DFT results

Crystal & Case & Theory & Remark & Result \\
\hline
(100)-oriented β-ZrF4 surface & ligand transfer F* + In(CH3)3 → CH3* + InF(CH3)2, which hands CH3 to a top Zr atom (originally bonded to 6 F), in-plane supercell area: 1.54 nm2 & RPBE//r2SCAN+rVV10 & r2SCAN+rVV10 missed its lab check on barriers; a lower path may exist; a more strongly bound state lies off this path & overall activation barrier including product desorption (maximum energy increase from any state to a subsequent one) 1.17 eV \\
bare tetragonal SrTiO3(001), TiO2-ended & etch step *Ti + *OH + HF(g) → *Ti-F + H2O(g) (HF turning OH into H2O, with its F going to Ti; once the site has reacted with 1 HF), 1.21 nm² cell & r2SCAN+rVV10 & not checked against measurements; a higher saddle may lie on the way; no saddle was found; the barrier from the intact adsorbed state is unknown & overall activation barrier including product desorption (maximum energy increase from any state to a subsequent one) 0.55 eV \\
amorphous SiO2 with 4.1 F/nm² & ligand transfer F* + Al(C2H5)3 → C2H5* + AlF(C2H5)2, which hands C2H5 to a top Si atom (originally bonded to 3 O and 1 F), in-plane supercell area: 1.45 nm2 & r2SCAN+rVV10 & this method missed its lab check on barriers; a higher saddle may lie on the way; a more strongly bound state lies off this path; one patch of a glass that a learned potential made; the surface is metastable, as it has a lower form & overall activation barrier including product desorption (maximum energy increase from any state to a subsequent one) 0.88 eV \\
inward diffusion of H at the TiN(100) surface & hydrogen at 1.4 atoms per nm², moving from its lowest energy minimum at depths up to 2.15 Å to its lowest at depths of 2.15 to 4.3 Å & r2SCAN+rVV10 on rescaled rev-vdW-DF2 geometries & not checked against measurements & effective barrier for the overall process, ZPE not included 1.04 eV \\